Simulation summary

triclinic Sr2CoIrO6 (P-1, no. 2) by r²SCAN+U → distance to the next valence band of its spin 0.00 eV
AgRuO4 (P-1) by r2SCAN meta-GGA → distance to the next valence band of its spin 0.34 eV
monoclinic Ra2Cu2US5 (C2/m, no. 12) by r2SCAN meta-GGA → distance to the next valence band of its spin 0.30 eV
tetragonal ordered Cs0.75Na0.25O2 (I-42m, no. 121) by r2SCAN meta-GGA → distance to the next valence band of its spin 0.00 eV
FrMnHP3O10 (C2) by r²SCAN+U → distance to the next valence band of its spin 0.85 eV
hexagonal KCrAlH6 (P-6m2, no. 187) by r2SCAN meta-GGA → distance to the next valence band of its spin 1.04 eV
triclinic Gd2(C2O4)(HPO3)2·4H2O (P-1, no. 2) by r2SCAN meta-GGA → distance to the next valence band of its spin 0.04 eV
orthorhombic Gd(SeO3)Br (Pnma, no. 62) by r2SCAN meta-GGA → distance to the next valence band of its spin 0.00 eV
orthorhombic K2Co2PdSe4 (Fmmm, no. 69) by r2SCAN meta-GGA → distance to the next valence band of its spin 0.13 eV
orthorhombic SrCr2O4 (Pnma, no. 62) by r²SCAN+U → distance to the next valence band of its spin 0.00 eV
NaFeBr4 (P-42c) by r²SCAN+U+rVV10 → distance to the next valence band of its spin 0.00 eV
Na2BaNpBr8 (P2/m) by r²SCAN+rVV10 → distance to the next valence band of its spin 0.11 eV
KYCoBr6 (C2) by r²SCAN+U+rVV10 → distance to the next valence band of its spin 0.01 eV
KCo2ScCl8 (C2/m) by r²SCAN+U+rVV10 → distance to the next valence band of its spin 0.04 eV
tetragonal GdTaO4 (I41/a, no. 88) by r2SCAN meta-GGA → distance to the next valence band of its spin 0.00 eV
MgCoCr4O8 (I-4m2) by r²SCAN+U → distance to the next valence band of its spin 0.06 eV